- tetragonal potassium barium bismuth phosphide (KBa4BiP2) (I4/mcm): r2SCAN+rVV10 average volume per atom 37.6 Å³ per atom